First-principles data

[transition-state theory on HSE06-D3(BJ)//r2SCAN+rVV10] α-cristobalite SiO2(101) slab with 4.9 single Si–OH groups per square nanometer of surface, reaction Ta-O-H* + LaCp3 → Ta-O-La(C5H5)2* + CpH (next cycle's ligand exchange; following O-H* + TaCl5 → O-TaCl4* + HCl and then O-TaCl4* + H2O → O-TaCl3(OH)* + HCl and then O-TaCl3(OH)* + H2O → O-TaCl2(OH)2* + HCl and then O-TaCl2(OH)2* + H2O → O-TaCl(OH)3* + HCl and then O-TaCl(OH)3* + H2O → O-Ta(OH)4* + HCl; the grafted Ta is bonded to one O and one OH of the surface), lateral cell size 1.63 nm² (remark: r2SCAN+rVV10 missed its lab check on barriers; the products lie above the transition state): log_10 k(100 °C) for barrier crossing by the adsorbed reactant (k in s⁻¹) = 9.0, log_10 k(200 °C) for barrier crossing by the adsorbed reactant (k in s⁻¹) = 9.7, log_10 k(300 °C) for barrier crossing by the adsorbed reactant (k in s⁻¹) = 10.1, log_10 k(400 °C) for barrier crossing by the adsorbed reactant (k in s⁻¹) = 10.4
[transition-state theory on HSE06-D3(BJ)//r2SCAN+rVV10 with a ωB97M-V cluster correction] H/Si(100)-(2×1) with one H at each end of every dimer, reaction Si-H* + P(NMe2)3 → Si-P(NMe2)2* + HNMe2 (ligand exchange on a hydrogen-ended surface), lateral cell size 1.18 nm² (remark: not checked against measurements): log_10 k(100 °C) for barrier crossing by the adsorbed reactant (k in s⁻¹) = -8.0, log_10 k(200 °C) for barrier crossing by the adsorbed reactant (k in s⁻¹) = -3.5, log_10 k(300 °C) for barrier crossing by the adsorbed reactant (k in s⁻¹) = -0.6, log_10 k(400 °C) for barrier crossing by the adsorbed reactant (k in s⁻¹) = 1.4
[transition-state theory on HSE06-D3(BJ)//r2SCAN+rVV10 with a ωB97M-V cluster correction] β-Si3N4(0001) surface with 6.0 NH2 groups and 6.0 NH groups per nm², etch step (*N)2(*NH)Si(SH) + HF(g) + H2O(g) → (*N)2SiF(SH) + *NH2 + H2O(g) (HF breaking the Si-N back bond (to *NH), with H2O as the proton's relay), 1.50 nm² slab model (remark: r2SCAN+rVV10 missed its lab check on barriers; a higher saddle may lie on the way; a proton is already shared or passed in the adsorbed state; the path runs on past a lower adduct; the products lie above the transition state): log10 of the forward rate constant (s⁻¹) at 25 °C, starting from the adsorbed reactant = -22.8, log10 of the forward rate constant (s⁻¹) at 250 °C, starting from the adsorbed reactant = -7.7, log10 of the forward rate constant (s⁻¹) at 600 °C, starting from the adsorbed reactant = 0.4
[transition-state theory on HSE06-D3(BJ)//r2SCAN+rVV10 with a ωB97M-V cluster correction] OH/H-terminated Si0.5Ge0.5(100) (OH on Si and H on Ge in each dimer, alternating sides of the row), etch step (*GeH)(*Si)2Si(OH) + HF(g) + HF(g) → (*GeH)(*Si)SiF(OH) + *SiH + HF(g) (HF breaking the Si-Si back bond, with a second HF as the proton's relay), initial d(Si–O) = 1.66 Å, d(Si–Si) = 2.35 and 2.36 Å, d(Si–Ge) = 2.47 Å at the reacting Si, 2.35 Å bond cleaved, 1.22 nm² supercell (remark: r2SCAN+rVV10 missed its lab check on barriers; one random arrangement of the alloy): log10 of the forward rate constant (s⁻¹) at 25 °C, starting from the adsorbed reactant = -13.7, log10 of the forward rate constant (s⁻¹) at 250 °C, starting from the adsorbed reactant = -2.5, log10 of the forward rate constant (s⁻¹) at 600 °C, starting from the adsorbed reactant = 3.5
[transition-state theory on rev-vdW-DF2//r2SCAN+rVV10] rutile SnO2(110), hydroxylated with 4.7 terminal OH/nm² and 4.7 bridging OH/nm², reaction O-H* + SnCl2 → O-SnCl* + HCl (first ligand exchange), lateral cell area of 1.29 nm² (remark: r2SCAN+rVV10 missed its lab check on barriers; a lower path may exist; other bonds change too; sensitive to the slab's thickness; the products lie above the transition state): base-10 logarithm of the rate constant (s⁻¹) at 100 °C, with the adsorbed state as the initial state = 1.5, base-10 logarithm of the rate constant (s⁻¹) at 200 °C, with the adsorbed state as the initial state = 3.9, base-10 logarithm of the rate constant (s⁻¹) at 300 °C, with the adsorbed state as the initial state = 5.4, base-10 logarithm of the rate constant (s⁻¹) at 400 °C, with the adsorbed state as the initial state = 6.6
[transition-state theory on r2SCAN+rVV10] Ge(001) 2×1 surface without co-adsorbates, reaction SbH* → Sb* + H* (decomposition of an adsorbed fragment; the group's H moves to a surface Ge atom that is three or more bonds from its site) bridging neighbouring atoms of two dimers in one row (Ge and Ge), lateral cell area of 2.56 nm² (remark: this method missed its lab check on barriers): log k (base 10, s⁻¹), 300 °C = 3.3, log k (base 10, s⁻¹), 400 °C = 4.8, log k (base 10, s⁻¹), 500 °C = 6.0
[transition-state theory on r2SCAN+rVV10] InN (0001) surface, 2×2, In adatoms, otherwise adsorbate-free, reaction N2H4(g) → N2H3* + H* (dissociative adsorption; N2H3 goes to the In rest atom and H to the In adatom) at an adatom and the nearest rest atom (bare In and bare In), lateral cell area of 1.30 nm² (remark: this method missed its lab check on barriers; a structure isn't fully relaxed; its electronic state is in doubt; the surface has already gained unpaired spins): base-10 logarithm of the rate constant (s⁻¹) at 400 °C, with the adsorbed state as the initial state = 4.4, base-10 logarithm of the rate constant (s⁻¹) at 550 °C, with the adsorbed state as the initial state = 6.1, base-10 logarithm of the rate constant (s⁻¹) at 700 °C, with the adsorbed state as the initial state = 7.2